Computed values

RbKOsO2F4 [Cm]
functional: DFT (r2SCAN)
remark: doubtful
CBM effective mass: 4.88 m0

Cs4RuO4 [C2/m]
functional: BEEF-vdW
CBM effective mass: 4.05 m0

ordered Cd0.75Hg0.25S0.25Se0.75 [Amm2]
functional: SCAN+rVV10
CBM effective mass: 0.05 m0

ordered In0.4Ga0.2Al0.4As [Imm2]
functional: DFT (r2SCAN)
CBM effective mass: 0.08 m0